DFT results

formula & space group & case & functional & remark & result & experiment \\
\hline
YRhPtSi2 & I-4m2 & neutral Rh vacancy, 25-atom cell, from the pure elements & DFT-r2SCAN & - & formation energy 1.84 eV & - \\
tetragonal Ti$_{4}$CoCu$_{3}$ & I4mm & (1 0 0) surface, 10.7 Å slab & DFT-HSE06 & - & electronic density of states near the Fermi level (within about 0.2 eV) 0.530 states/eV per atom & - \\
tetragonal TiIrAl$_{2}$ & I$\bar{4}$m2 & - & rVV10 & doubtful: it includes the strain energy of another functional's geometry & formation energy -0.63 eV per atom & - \\
tetragonal TbCuSb$_{2}$ & P4/nmm & (1 0 1) surface, 7.8 Å slab & DFT-PBEsol & - & net spin moment 1.46 μB/atom & - \\
orthorhombic KCaCl$_{3}$ & Cmcm & neutral Cl monovacancy (site 1 of 2), 30-atom simulation cell, with respect to the elemental phases & DFT (LDA) & doubtful: it includes the strain energy of another functional's geometry & formation energy 5.00 eV & - \\
monoclinic AlGaSe$_{2}$ & Cm & - & HSE06+D3(BJ) & doubtful & m$_{e}$* 0.39 m₀ & - \\
orthorhombic PtGeS & Pca2$_{1}$ & (1 0 0) surface, 11.7 Å slab & DFT (LDA) & - & ionization energy 5.18 eV & - \\
monoclinic Sc$_{2}$Pt$_{2}$Ga$_{3}$Al & Cm & neutral Sc-on-Pt antisite defect (next to 1 Al, 5 Ga and 3 Sc), 32-atom simulation cell, with respect to the elemental phases & r2SCAN+SOC & doubtful: it includes the strain energy of another functional's geometry & formation energy 3.62 eV & - \\
tetragonal MgHgSn$_{2}$P$_{4}$ & I$\bar{4}$ & Ge atom occupying a P lattice site, 1/16 substitution & DFT-HSE06 & - & computed largest gap near E$_{F}$ 0.739 eV; computed occupied-unoccupied gap 0.000 eV & - \\
hexagonal Ca$_{2}$Pd$_{6}$As$_{3}$ & P$\bar{6}$2m & (10$\bar{1}$0) surface, 12.6 Å slab & DFT-HSE06 & - & electronic density of states near the Fermi level (within about 0.2 eV) 0.182 states/eV per atom & - \\
orthorhombic Ti$_{2}$V$_{2}$GaS$_{8}$ & Imm2 & (1 1 0) surface, 14.5 Å slab & DFT-r2SCAN & - & net spin moment 0.38 μB/atom & - \\
rhombohedral YB & R$\bar{3}$m & neutral B monovacancy, boron-rich, 28 atoms/cell & DFT-r2SCAN & - & formation energy 2.20 eV & - \\
tetragonal NbMoN & P4/nmm & - & PET-OMAD-S (machine-learned potential) & - & mean atomic volume 12.2 Å^3/atom & - \\
monoclinic Sr$_{2}$Ta$_{2}$O$_{7}$ & C2/m & N atom occupying an O lattice site (3-fold site), 1/21 substitution & r2SCAN+rVV10 & - & total spin moment per cell 1 Bohr magnetons; largest local magnetic moment (spin contribution) 0.665 Bohr magnetons & - \\
Al6NP4As & Pm & neutral P vacancy (site 1 of 4), 24-atom cell, from the pure elements & DFT-PBEsol & - & formation energy 3.01 eV & - \\
orthorhombic Ca$_{4}$AuAgN$_{2}$ & Amm2 & (0 1 0) surface, 5.3 Å slab & r2SCAN+D3(BJ)-ATM & - & specific surface energy 1.39 J m⁻² & - \\
tetragonal TiTa$_{2}$Mo$_{3}$ & P4/mmm & (1 1 0) surface, 4.5 Å slab & DFT-PBEsol & - & WF 4.63 eV & - \\
monoclinic Zr$_{2}$TiPdTe$_{8}$ & Pm & free-standing 2D crystal, 1L nanosheet & r2SCAN+rVV10 & - & computed VBM–CBM gap 0.00 eV & - \\
Ba5AuAg4 & P4/mmm & (110) surface, 11.3 Å film & PET-MAD-S 1.6 (machine-learned potential) & - & specific surface energy 0.47 J m⁻² & - \\
monoclinic HfTiZr$_{2}$Se$_{2}$O$_{10}$ & Cm & - & EV93 & doubtful & m$_{e}$* 4.87 m₀ & - \\
orthorhombic Sr$_{2}$PbGe$_{2}$ & Cmmm & (1 0 0) surface, 6.0 Å slab & r2SCAN+rVV10 & - & electronic density of states near the Fermi level (within about 0.2 eV) 0.817 states/eV per atom & - \\
AlAsO4 & Cmmm & (100) surface, 6.0 Å film & vdW-DF-cx & doubtful: it includes the strain energy of another functional's geometry & specific surface energy 2.17 J m⁻² & - \\
triclinic BaCdP$_{2}$O$_{7}$ & P$\bar{1}$ & Lu atom occupying a Ba lattice site, 1/4 substitution & DFT-HSE06 & - & computed largest gap near E$_{F}$ 5.092 eV; computed occupied-unoccupied gap 0.000 eV & - \\
delafossite YCuO$_{2}$ & R$\bar{3}$m & Sb atom occupying a Cu lattice site, 1/7 substitution & PBEsol+U & - & computed largest gap near E$_{F}$ 0.982 eV; computed occupied-unoccupied gap 0.283 eV & undoped YCuO2 (phase not stated): optical gap 3.5 eV \\